Simulation summary

Crystal & Symmetry & Theory & Net magnetic moment [μB per atom] \\
\hline
Co₅Pt & R3̄m & DFT (r2SCAN) & 1.62 \\
InSn₃As & Imm2 & r2SCAN+rVV10 & 0.00 \\
Cd₄SeS₃ & Pmn2₁ & hybrid DFT (HSE06) & 0.00 \\
CsRbAl₆Ge₂Sb₄ & Pm & hybrid DFT (HSE06) & 0.00 \\
MgSi₂C₂ & R3̄m & DFT (r2SCAN) & 0.00 \\
GeNb₉O₉Cl₂₀F & P1 & r2SCAN+D4 & 0.00 \\
tantalum carbide (TaC) & R3̄m & DFT (r2SCAN) & 0.00 \\
HgNiO₃ & R3̄ & r2SCAN+U & 0.00 \\